Calculated properties

low-density a-InGaZnO4 model with ρ = 5.24 g·cm⁻³, O atom (bonded to 2 In and 1 Zn at 1.99 to 2.05 Å), defect-free, quenched sample 1
functional: r²SCAN
remark: such values missed their lab check; a learned potential made the glass
¹⁷O QCC (C_Q): 4.97 MHz
η (EFG): 0.58